## Im-3m Na(100) on I-4 Zr3Te(110), fit 2
r2SCAN+rVV10 results
work of interfacial separation: 1.09 J/m2
minimum interfacial distance: 3.12 Å
contact potential difference Φ(Na) − Φ(Zr3Te): -0.909 eV

## Nb3Te(100)/Y3TaO7(010) stack
r2SCAN+rVV10 with HSE06 band edges results
remark: this method failed a lab check: a barrier's change between two metals on one substrate
n-SBH: 0.937 eV
p-SBH: 4.13 eV

## P63/mmc Ti(0001) on Fm-3m HfO2(110)
r2SCAN+rVV10 results
minimum interfacial distance: 1.94 Å
dipole-induced potential shift at the interface: 2.82 eV

## SrZn2As2(10-11)/tin selenide (010) (Cmcm) interface
r2SCAN+rVV10 results
work of interfacial separation: 0.590 J/m2
minimum interfacial distance: 2.74 Å
dipole-induced potential shift at the interface: -0.272 eV

## niobium diarsenide (20-1)/bcc tungsten(110) interface
r2SCAN+rVV10 results
work of interfacial separation: 3.63 J/m2
minimum interfacial distance: 2.44 Å
contact potential difference Φ(NbAs2) − Φ(W): 0.121 eV

## tantalum disulfide (0001)/cuprous oxide (111) stack
r2SCAN+rVV10 with HSE06 band edges results
remark: this method failed a lab check: a barrier's change between two metals on one substrate
n-SBH: 1.09 eV
p-SBH: 0.858 eV

## InGaSb2(001) [zincblende (100)]/iron(II) fluoride (001) interface
r2SCAN+rVV10 results
work of interfacial separation: 0.840 J/m2
minimum interfacial distance: 2.34 Å
dipole-induced potential shift at the interface: 0.377 eV

## F-43m BP(110) on Fd-3m C(110)
r2SCAN+rVV10 results
minimum interfacial distance: 1.61 Å
dipole-induced potential shift at the interface: -0.235 eV